Calculated properties

gaseous LaI2(OH), name: hydroxodiiodolanthanum; r2SCAN-D4//ωB97X-D3(BJ) (remark: not checked against measurements; probably a little low, as the bonds to iodine come out too short); vertical electron affinity: 1.20 eV; anion vertical detachment energy: 1.34 eV
gaseous C5F10O, name: perfluoro(3-methyl-2-butanone); B2GP-PLYP-D3(BJ)//ωB97X-D3(BJ) (remark: not checked against measurements); vertical electron affinity: 0.74 eV; anion vertical detachment energy: 2.27 eV
gaseous MnCp, name: (cyclopentadienyl)manganese; CCSD(T)//ωB97X-D3(BJ) (remark: not checked against measurements); vertical electron affinity: 0.53 eV; adiabatic electron affinity: 0.63 eV; anion vertical detachment energy: 1.29 eV
gaseous CuCl(NH3), name: amminechlorocopper; PBE0-D3(BJ)//ωB97X-D3(BJ) (remark: not checked against measurements); vertical electron affinity: 0.36 eV; adiabatic electron affinity: 0.40 eV; anion vertical detachment energy: 0.40 eV
gaseous CBrI, name: bromoiodomethylene; PBE0-D3(BJ)//ωB97X-D3(BJ) (remark: not checked against measurements); vertical electron affinity: 1.86 eV; adiabatic electron affinity: 2.18 eV; anion vertical detachment energy: 2.42 eV
gaseous Mo(MeCp)(CO)2(NO), name: dicarbonyl(methylcyclopentadienyl)(nitrosyl)molybdenum; ωB97M-V//ωB97X-D3(BJ) (remark: not checked against measurements); vertical electron affinity: 0.16 eV; adiabatic electron affinity: 0.81 eV; anion vertical detachment energy: 1.62 eV
gaseous ZrBr3, name: zirconium tribromide; ωB97M-V//ωB97X-D3(BJ) (remark: not checked against measurements; spin-contaminated); vertical electron affinity: 1.39 eV
gaseous SnMeI3, name: triiodo(methyl)tin; r2SCAN-D4//ωB97X-D3(BJ) (remark: not checked against measurements; probably a little low, as the bonds to iodine come out too short); vertical electron affinity: 1.05 eV; anion vertical detachment energy: 2.86 eV
gaseous COI2, name: diiodooxocarbon; PBE0-D3(BJ)//ωB97X-D3(BJ) (remark: not checked against measurements); vertical electron affinity: 1.05 eV; adiabatic electron affinity: 2.41 eV; anion vertical detachment energy: 3.55 eV
gaseous B2Br4, name: diboron tetrabromide; B2GP-PLYP-D3(BJ)//ωB97X-D3(BJ) (remark: not checked against measurements); vertical electron affinity: 0.62 eV; adiabatic electron affinity: 2.03 eV; anion vertical detachment energy: 2.45 eV
gaseous Ru(allyl)I(CO)3, name: (allyl)tricarbonyliodoruthenium; r2SCAN-D4//ωB97X-D3(BJ) (remark: not checked against measurements; probably a little low, as the bonds to iodine come out too short); vertical electron affinity: 0.37 eV; anion vertical detachment energy (the anion is rearranged): 2.70 eV
gaseous RuO2F, name: fluorodioxoruthenium; r2SCAN-D4//ωB97X-D3(BJ) (remark: not checked against measurements); vertical electron affinity: 2.45 eV; adiabatic electron affinity: 2.76 eV; anion vertical detachment energy: 2.88 eV
gaseous BH2Br, name: bromoborane; B2GP-PLYP-D3(BJ)//ωB97X-D3(BJ) (remark: not checked against measurements); vertical electron affinity: -0.03 eV; adiabatic electron affinity: 0.20 eV; anion vertical detachment energy: 0.74 eV
gaseous Ir(C2H4)2, name: bis(ethylene)iridium; CCSD(T)//ωB97X-D3(BJ) (remark: not checked against measurements; includes a large, rough spin-orbit shift); vertical electron affinity: 0.95 eV
gaseous AlBr3, name: aluminium tribromide; CCSD(T)//ωB97X-D3(BJ) (remark: not checked against measurements); vertical electron affinity: 0.27 eV; adiabatic electron affinity: 1.52 eV; anion vertical detachment energy: 2.68 eV
gaseous IrS3, name: iridium trisulfide; ωB97M-V//ωB97X-D3(BJ) (remark: not checked against measurements; spin-contaminated); vertical electron affinity: 3.26 eV; adiabatic electron affinity: 3.33 eV; anion vertical detachment energy: 3.41 eV